MgCd3Te4 (P3m1), +1% uniaxial strain along [11-20] by DFT (LDA) => strain energy Es 0.375 meV per atom, σ_uniaxial (tensile > 0) 0.394 GPa
Mo2SSe3, 2D sheet, +1% in-plane uniaxial strain perpendicular to the shortest lattice vector by GFN1-xTB (tight binding) => strain energy Es 0.741 meV per atom, σ2D (uniaxial, tensile positive) 0.727 N/m